* adsorbate-free GaP(110), reaction GeH4(g) → GeH3* + H* (dissociative adsorption; GeH3 goes to the Ga atom and H to the P atom) at two bonded surface atoms (bare Ga and bare P), A_cell = 1.25 nm²: HSE06-D3(BJ)//r2SCAN+rVV10 (remark: its k-points omit Γ, so the gap may be too wide) computed thin-slab band gap including surface states before the reaction 2.34 eV, vacuum-referenced highest occupied level of the unreacted slab -6.03 eV, vacuum-aligned lowest empty level of the slab before the surface reaction -3.69 eV, computed thin-slab band gap including surface states at the transition state 2.37 eV, computed post-reaction bandgap of the thin slab with surface states included and the products still adsorbed 2.43 eV
* cubic ZnS, nearest-neighbor Al(Zn)–V(S) pair, most stable configuration of each charge state: r2SCAN meta-GGA (remark: the pair may not be bound; not checked against measurements) charge-state +1 relaxation volume, Fermi level pinned to the valence band edge -6.5 Å^3, relaxation volume in charge state +1 with the Fermi level at the conduction band minimum 2.9 Å^3, lower bound over defect orientations of the formation energy change per unit tensile biaxial strain in the (001) plane, charge +1, Fermi level at VBM 4 meV/%, maximum dE_f/dε over defect orientations for biaxial tensile strain in the (001) plane, q = +1, EF at the VBM 69 meV/%, dE_f/dε for uniaxial stress ∥ [110] (ε > 0 in tension, q = +1, EF = E_VBM, min. over orientations) -4 meV/%, max ∂E_form/∂ε for [110] uniaxial stress, tension positive, maximum taken over orientations, charge state q = +1, εF = VBM 70 meV/%
* amorphous In-Zn oxide (In:Zn = 2:1), O atom (bonded to 2 In and 2 Zn; 2.65 Å from the defect) at an O vacancy (charge 0; the missing O was bonded to 3 In and 1 Zn; nearest metals In at 1.2 Å, In at 2.2 Å, In at 2.4 Å, Zn at 2.6 Å and In at 3.6 Å): r2SCAN meta-GGA (remark: not checked against measurements; a learned potential made the glass; it may ionize in a larger cell; with the core hole its sign may differ) O 1s binding energy shift without final-state effects, relative to the O average in the defect-free film 0.29 eV, initial-state chemical shift of the O 1s XPS binding energy from the same atom's defect-free value 0.16 eV
* multilayer WS2 (N = 4) with an AbA–CaC–AcA–CbC stacking arrangement, stacking sequence read from the bottom up, capital letters denote anions: optB86b-vdW (remark: not checked against measurements; this method probably binds layers somewhat too strongly) Eb per interface 25.15 meV/Å^2
* the aqueous cleavage of the Zr-O bond of Zr(OH)F2-OZr(OH)3 (a cluster model of ZrO2) by HF, 3 further explicit waters, etchant at 1 mol/L, a path on which the metal first binds the new group: PBE0-D3(BJ)/SMD//B3LYP-D4 (remark: this method missed its lab check; the change with temperature is unreliable; the metal has fewer neighbors than in many solids, so may react far more easily than its film; the metal may hold too few waters; ωB97M-V's barriers on metals are below measured ones; forms with a further bridge, which can be much lower, were left out) log10 of the pseudo-first-order Eyring rate constant per bond in s⁻¹ at 80 °C and 1 mol/L etchant 5.7
* ordered AlSb0.75As0.25 (P-43m), Ir(Al), alloy with ordered site occupancies: DD-RSH-CAM (remark: a lower state may be missing) zero-phonon transition energy for electron capture by the q = +1 defect 1.08 eV, relaxation energy E_rel (electron capture, initial charge +1) 0.13 eV, mean phonon energy Eph for capture of an electron by the +1 charge state 25 meV, lower limit on the Huang–Rhys factor for electron capture by a center of charge +1 5.2, classical electron capture barrier for charge state +1 1.77 eV, photoluminescence peak energy for radiative recombination of a conduction-band electron with the defect in charge state +1 0.95 eV
* amorphous In-Ga-Zn oxide (In:Ga:Zn = 1:2:1), O atom (bonded to 1 In and 2 Ga; 3.57 Å from the defect) at an O vacancy (charge +2; the missing O was bonded to 1 In, 1 Ga and 1 Zn; nearest metals Zn at 2.4 Å, Ga at 2.8 Å, In at 2.9 Å, Ga at 3.1 Å and Ga at 3.2 Å): r2SCAN meta-GGA (remark: not checked against measurements; a learned potential made the glass; without the cell's charged background, about 0.2 eV higher per unit of positive charge; with the core hole its sign may differ) O 1s binding energy shift without final-state effects, relative to the O average in the defect-free film 0.03 eV, initial-state chemical shift of the O 1s XPS binding energy from the same atom's defect-free value 0.02 eV
* Fe monomer on Ti(0001): RPBE (remark: the same calculation in r2SCAN+rVV10 missed its lab check on barriers; functionals disagree on its spin) ΔE_hop, easy direction 0.185 eV
* Sc/W co-doped orthorhombic Pbcn HfO2 with 12.5% Sc and 6.25% W on the cation sites, fully relaxed Hf26Sc4W2O64 supercell, one special quasi-random structure: r2SCAN+rVV10 Bader charge of Sc (average) 2.14 e, Bader charge of Hf (average) 2.73 e, Bader charge of W (average) 3.15 e, Bader charge of O (average) -1.34 e
* amorphous Ta3N5, one He atom: transition-state theory on PBE0-D3(BJ) on r2SCAN+rVV10 geometries (remark: not checked against measurements; a learned potential made the glass; uncertain by an order of magnitude or more; a real film may be far more permeable) log10 of the permeability coefficient in mol/(m·s·Pa) at infinite dilution and 25 °C, median over 5 simulation cells -43.1, log10 of the permeability coefficient in mol/(m·s·Pa) at infinite dilution and 200 °C, median over 5 simulation cells -32.1, log10 of the permeability coefficient in mol/(m·s·Pa) at infinite dilution and 400 °C, median over 5 simulation cells -26.6
* the gas-phase reaction BH2N(C(CH3)(NCH3))(CH3) → BHN(C(CH3)(NCH3))(CH3) + H: a collision-limit estimate on r2SCAN-D4//PBE0-D3(BJ) with Lindemann falloff (remark: not checked against measurements) log10 of the upper limit to the rate constant in s⁻¹ at 300 °C in 100 Pa of N2 -14.0
* fragmentation of surface-bound Al(N(CH3)2)Cl into AlCl and N(CH3)2 adsorbates on the aluminum-terminated (100) facet of NiAl: r2SCAN+rVV10//rev-vdW-DF2 (remark: this method puts whole depositions too far uphill) ΔrE for separately adsorbed species -0.13 eV
* zincblende Si0.5Ge0.5 (F-43m), Cr(Si), an ordered alloy, charge 0, spin 1, about Td symmetry, nucleus: Ge with 4 Si at 2.40 Å, 6.05 Å from the atom with the most spin, mean of 12 alike: r2SCAN on HSE06 geometries (remark: may be spin-contaminated; the isotropic part lacks core polarization) a_iso(⁷³Ge) 1.70 MHz, uniaxial part (A∥ − A_iso)/2 of the Ge-73 hyperfine tensor 0.49 MHz
* TiB2 (P6/mmm), gold diffusing interstitially: r2SCAN meta-GGA gold Bader net charge in the minimum-energy state -1.43 e, Au magnetic moment in the lowest-energy configuration 0 Bohr magnetons, ΔV_rel (ground state) 27.5 Å^3, shortest Au-B distance in the lowest-energy state 2.01 Å, shortest Au-Ti distance in the lowest-energy state 2.51 Å
* Ni-terminated δ-Ni2Si(100) with subsurface interstitial Cl, cell axes with b < a < c, 1.9 Cl/nm², most stable site 2.15–4.3 Å below the surface: rev-vdW-DF2 (remark: a whole plane shifted sideways, so it may depend on the slab's size; metastable, as a structure with a displaced host atom lies over 1 eV lower) Cl height above the topmost atoms of the clean surface -4.58 Å, Cl–Ni NN distance 2.09 Å, Cl–Si NN distance 2.17 Å, atoms-in-molecules (AIM) charge of chlorine -0.73 e
* Au on Ti's site in amorphous Ru50Ti50, mean over sites: RPBE on r2SCAN geometries (remark: not checked against measurements; a learned potential made the glass; only 1 site gave a value) E_sub (vs. bulk Au and bulk Ti) 0.88 eV
* a-Hf2Si2O5N2, one He atom, at one cell's bottleneck, in a ring of 1 Hf, 5 Si, 4 N and 2 O atoms, centred 1.98 Å from the nearest atom of the undisturbed glass, closest contact He to O 2.17 Å: r2SCAN+rVV10 (remark: a learned potential made the glass) jump distance 3.3 Å, largest net atomic displacement in the glass network on barrier crossing 0.1 Å, single-jump Ea from the less stable side (coarser settings) 0.28 eV, single-hop migration barrier from the deeper site (coarser settings) 0.46 eV
* bare (-111) surface of monoclinic HfO2, F atom (bonded to Si; F-Si 1.58 Å) of intact adsorbed SiF4, surface concentration Γ = 0.76 nm⁻²: r2SCAN+rVV10 (remark: at best metastable, as a reacted form is lower) height z (z = 0 at the top heavy atom of the adsorbate-free surface) 2.8 Å
* tetragonal GeO2, Tc(Ge), charge 0, spin 3/2, about D2h symmetry, nucleus: Ge with 6 O at 1.88 to 1.90 Å, 3.45 Å from the atom with the most spin, mean of 4 alike: PBEsol on HSE06 geometries ⁷³Ge NQCC (eQV_zz/h) 14.4 MHz, Voronoi spin population of the atom 0.005 electrons
* Zn2SnO4 (P4122) with substitutional Mo_Zn on 3.12% of Zn sites, 7.7×10²⁰ /cm³, dopants: neutral and periodic, site neighbors: 6 O, lattice: undoped r2SCAN, SOC: off: TASK on r2SCAN geometries (remark: not checked against measurements; one dopant per cell can't show mixed charge states) number of free electrons donated by each dopant atom 1
* Cl diffusion along the coincidence interface of Cu(111) with bcc Ta(110), matched at 14:10 surface cells, rotated by 10.2°, Ta strained by 3.1% and -2.7%: RPBE (remark: the same calculation in r2SCAN missed its lab check; an idealized interface) migration energy of the Cl–vacancy pair on Cu sites along [-101] 1.93 eV, migration energy of the Cl–vacancy pair on Cu sites along [1-21] 1.93 eV, Cl interstitial/interstitialcy migration energy, [-101] direction 1.67 eV, Cl interstitial/interstitialcy migration energy, [1-21] direction 1.67 eV
* amorphous indium-gallium oxide (1:5 In:Ga), Ga atom (bonded to 5 O; to 4 O without the defect; 3.93 Å from the defect) at an O vacancy (charge +2; the missing O was bonded to 3 Ga; nearest metals Ga at 1.8 Å, Ga at 1.9 Å, Ga at 3.3 Å, Ga at 3.5 Å and Ga at 3.6 Å): r2SCAN meta-GGA (remark: not checked against measurements; a learned potential made the glass; includes a lasting rearrangement of the glass; without the cell's charged background, about 0.2 eV higher per unit of positive charge; with the core hole its sign may differ) Ga 1s binding energy shift without final-state effects, relative to the Ga average in the defect-free film 0.48 eV, initial-state chemical shift of the Ga 1s XPS binding energy from the same atom's defect-free value 0.40 eV
* AuAl2 (Fm-3m), In(Al): r2SCAN meta-GGA (remark: not checked against measurements) solution energy of In relative to bulk In and bulk Al 0.63 eV
* NiSi (Pnma), Br(i), Br replaces Si, displaced Si sits on a Ni site, displaced Ni goes off-lattice (lowest-energy site), 6 Ni/3 Si neighbours, vs. gas-phase Br2: RPBE on rescaled r2SCAN geometries (remark: not checked against measurements; the small cell strains the interstitial, raising its energy) E_sol (no ZPE) 5.27 eV, solution energy including r2SCAN zero-point energy 5.29 eV
* ScN (Fm-3m), under uniaxial tension along [111], all other stress components relaxed: GGA-PBEsol σ_true at 1% tensile strain 4.05 GPa, σ_true at 2.5% tensile strain 10.1 GPa, σ_true at 5% tensile strain 20.0 GPa, σ_true at 7.5% tensile strain 29.7 GPa
* vacancy-compensated Ho-doped ZrO2 (monoclinic, P21/c) with 18.8% Ho on cation sites and 4.69% vacancies on O sites, fully relaxed Zr26Ho6O61 supercell, one special quasi-random structure: DFT-LDA (remark: not checked against measurements) tr(ε∞)/3 5.03
* GaN(10-10) with every top-layer Ga capped by one OH group and every top-layer N capped by one H, recoil ejection of Ga(OH) from the surface, T = 0 K, supercell area 0.99 nm², one trajectory following a 12.06 eV outward normal recoil of the whole Ga(OH) species, with its Ga atom 2.15 Å deeper than the topmost atom and 3 Ga–N bonds to the surface: r2SCAN molecular dynamics ΔE_pot at 10.3 fs 1.25 eV, ΔE_pot at 20.8 fs 3.47 eV, ΔE_pot at 34.3 fs 6.09 eV, ΔE_pot at 50.8 fs 7.61 eV, ΔE_pot at 73.3 fs 9.00 eV, ΔE_pot at 103.3 fs 8.60 eV
* amorphous gallium-zinc oxide (1:2 Ga:Zn), O atom (bonded to 2 Ga and 1 Zn; 2.75 Å from the defect) at an O vacancy holding one H (charge -1; as H on metal; the missing O was bonded to 1 Ga and 3 Zn; nearest metals Zn at 1.8 Å, Zn at 1.9 Å, Zn at 1.9 Å, Ga at 2.3 Å and Zn at 3.2 Å): r2SCAN meta-GGA (remark: not checked against measurements; a learned potential made the glass; metals trap two of the electrons, and in HSE06 such forms are almost never as stable as charge +1; without the cell's charged background, about 0.2 eV higher per unit of positive charge; with the core hole its sign may differ) O 1s binding energy shift without final-state effects, relative to the O average in the defect-free film -0.11 eV, initial-state chemical shift of the O 1s XPS binding energy from the same atom's defect-free value 0.10 eV
* Ge(111):H (1 H per top Ge), etch step (*Ge)GeH2Cl + HF(g) → *GeH + GeH2ClF(g) (HF breaking the last Ge-Ge back bond), A_cell = 1.25 nm²: r2SCAN+rVV10 (remark: its k-points omit Γ, so the gap may be too wide) computed band gap of the thin slab before the reaction step, including surface states 1.49 eV, computed band gap of the thin slab at the transition state, including surface states 1.49 eV, computed Eg (thin slab with surface states, after the step, any gaseous product desorbed) 1.49 eV
* Ru (P63/mmc), ordered alloy with zinc at a site fraction x = 1/16 on the ruthenium sublattice, modeled as electrically neutral Ru15Zn in a P-6m2 cell: r2SCAN meta-GGA (remark: good to about 1 Å³) (V_alloy − V_host) per Zn atom 0.4 Å^3
* hydroxylated wurtzite ZnO(0001) surface with 5.6 OH per nm² in bridge sites, surface Zn atom (bonded to 3 O, and to O of the adsorbate; 1.3 Å below the adsorbate-free surface's top heavy atom; one of 2 alike) beside the adsorbed product of the step OH* + H2O2 → OOH* + H2O, surface concentration Γ = 0.92 nm⁻²: PBEsol ΔSCF on r2SCAN+rVV10 geometries (remark: the slab has an unscreened polarization field; the slab's own field lowers the top's lines by roughly 0.2 eV against the substrate's; its calibration, in a metal, may not carry over; the product may have lower forms) EB(Zn 2p3/2) (adsorbate-free surface E_vac = 0, calibrated to one experimental line) 1024.13 eV
* Cl substituting for Cu at the coincidence interface of Al-terminated θ-CuAl2(001) with Ti(0001), one solute atom per 1.08 nm², matched at 3:15 surface cells, rotated by 15°, Ti strained by 0.1% and -3.6%: RPBE (remark: not checked against measurements; an idealized interface, with no sites tried inside the Ti; the partner has distorted; may depend strongly on the coverage; the interface was relaxed in a higher electronic state; the solute relaxes over 1 Å off that site) segregation energy from its most stable form, off the lattice sites beside an empty Cu site, in bulk CuAl2 (negative if bound) (most stable site) -2.23 eV